Simulation summary

Calculations on the reaction AlCl3 → AlCl2* + Cl* at a full inhibitor layer of (dimethylamino)trimethylsilane (bound by SiMe3(NMe2) → SiC5H14N* + ½ H2; 2.0 per nm²) on bare Mo(110) (1.54 nm² cell, gas at 10 Pa) with transition-state theory on rev-vdW-DF2//r2SCAN+rVV10 (remark: not checked against measurements; a higher saddle may lie on the way; other bonds change too; the inhibitors move aside, over an unknown barrier; with estimated vibrations) yield a base-10 logarithm of the reverse rate coefficient in s⁻¹ at 250 °C of 6.2.
With transition-state theory on ωB97M-V//r2SCAN+rVV10, we obtain for the reaction O-H* + ZrCp(NMe2)3 → O-Zr(C5H5)(NMe2)2* + HNMe2 (ZrCp(NMe2)3 = (cyclopentadienyl)tris(dimethylamido)zirconium) at a full inhibitor layer of butanethiol (bound by BuSH + OH* → C4H9S* + H2O; 3.3 per nm²), less one molecule per cell, on amorphous HfO2 with 6.7 OH/nm² (A = 1.19 nm², P = 10 Pa) (remark: not checked against measurements; an unconfirmed saddle; one patch of a glass that a learned potential made; the separated products may be too high; with estimated vibrations) a log10 of net reaction events per site per second at 150 °C, disregarding competing reactions of 3.4, a log10 of net reaction events per site per second at 250 °C, disregarding competing reactions of 1.9 and a log10 of net reaction events per site per second at 350 °C, disregarding competing reactions of 0.9.
Calculations on the reaction LaCp3 → C15H14La* + H* (by C-H scission; LaCp3 = tris(cyclopentadienyl)lanthanum) at a full inhibitor layer of aniline (bound by aniline → C6H6N* + ½ H2; 2.7 per nm²), less one molecule per cell, on clean W(110) (1.48 nm² supercell) with rev-vdW-DF2//r2SCAN+rVV10 (remark: not checked against measurements) yield a transition-state energy referenced to the reactants at infinite separation of -1.20 eV, a transition-state energy relative to the adsorbed state of 0.46 eV, a ΔE‡ shift of the TS level by the inhibitor (inhibited − uninhibited, best site on each) of 1.75 eV and a final-state energy with products adsorbed, relative to reactants at infinite separation of -2.15 eV.
With r2SCAN+rVV10, we obtain for the reaction C5H9O2* → C5H9O* + O* at a full inhibitor layer of pivalic acid (bound by tBuCOOH → C5H9O2* + ½ H2; 3.9 per nm²) on clean (100)-oriented TiN surface (1.78 nm² supercell) (remark: this method missed its lab check on layers' densities and losses; the products may lie far above their lowest places) a ΔE_rxn to the adsorbed products of 1.86 eV.
With transition-state theory on ωB97M-V//r2SCAN+rVV10, we obtain for Co(CO)3(NO) adsorbed on a full inhibitor layer of (dimethylamino)trimethylsilane (bound by SiMe3(NMe2) + H* → SiC3H9* + C2H7N; 2.8 per nm²) on amorphous SiO2 with 4.1 OH/nm² (A = 1.45 nm², P = 10 Pa) (remark: not checked against measurements; its electronic state is in doubt; one patch of a glass that a learned potential made; the slab has a lower form; with estimated vibrations) a base-10 logarithm of the equilibrium fractional coverage of the intact adsorbate at 250 °C, without reactions of -8.5.
With transition-state theory on r2SCAN+rVV10, we obtain for HfCl4 adsorbed on a full inhibitor layer of butanethiol (bound by BuSH → C4H9S* + ½ H2; 5.6 per nm²), less one molecule per cell, on clean Cu(110) (1.08 nm² supercell) (remark: not checked against measurements; with estimated vibrations) an activation energy of non-dissociative desorption at 250 °C (Arrhenius) of 0.37 eV, a log10 of the pre-exponential factor for molecular desorption in s⁻¹ at 250 °C of 16.5, a decadic logarithm of the molecular desorption rate constant in s⁻¹ at 150 °C of 12.0 and a decadic logarithm of the molecular desorption rate constant in s⁻¹ at 250 °C of 12.9.
Calculations on H2 adsorbed on a full inhibitor layer of butyl(dimethylamino)dimethylsilane (bound by SiMe2(nBu)(NMe2) + H* → SiC6H15* + C2H7N; 2.7 per nm²) on amorphous Al2O3 with 7.2 OH/nm² (A = 1.11 nm², P = 10 Pa) with transition-state theory on ωB97M-V//r2SCAN+rVV10 (remark: r2SCAN+rVV10 missed its lab check on layers' densities and losses; one patch of a glass that a learned potential made; the slab has a lower form) yield a base-10 logarithm of the equilibrium fractional coverage of the intact adsorbate at 250 °C, without reactions of -8.7.
Calculations on the reaction Hf(MeCp)2Me2 → C14H19Hf* + H* (by C-H scission; Hf(MeCp)2Me2 = dimethylbis(methylcyclopentadienyl)hafnium) on clean Ru(0001) (A = 1.57 nm², P = 10 Pa) with transition-state theory on rev-vdW-DF2//r2SCAN+rVV10 (remark: this method missed its lab check on sticking probabilities; a higher saddle may lie on the way; a lower path may exist; with estimated vibrations) yield a base-10 logarithm of the reverse rate coefficient in s⁻¹ at 250 °C of 8.1 and a log10 of the reaction probability per surface collision at 250 °C of 0.0.
Calculations on tricarbonyl(trimethylenemethane)ruthenium adsorbed on a full inhibitor layer of butylphosphonic acid (bound by BuPO3H2 → PC4H10O3* + H*; 2.8 per nm²), less one molecule per cell, on wurtzite-structure (B4) CoO(0001) with 5.7 bridging OH per nm², standing in for the native oxide of cobalt (1.40 nm² supercell) with HSE06-D3(BJ)//r2SCAN+rVV10 (remark: not checked against measurements) yield an adsorption energy for molecular (undissociated) adsorption, negative if favourable of -0.98 eV.